[transition-state theory on r2SCAN+rVV10] amorphous SiO2 with 4.1 OH per nm², reaction O-H* + Hf(NMe2)4 → O-Hf(NMe2)3* + HNMe2 (Hf(NMe2)4 = tetrakis(dimethylamido)hafnium) at a full inhibitor layer of 2,2,6,6-tetramethyl-3,5-heptanedione (enol) (bound by Hthd + OH* → C11H19O2* + H2O; 1.4 per nm²), 1.45 nm² cell, gas at 10 Pa (remark: not checked against measurements; from a constrained structure, not a true saddle; one patch of a glass that a learned potential made; the reference layer relaxed to a lower form; the slab has a lower form; with estimated vibrations): log10(net TOF / s⁻¹) at 150 °C, without competing reactions = -10.3, log10(net TOF / s⁻¹) at 250 °C, without competing reactions = -9.4, log10(net TOF / s⁻¹) at 350 °C, without competing reactions = -8.7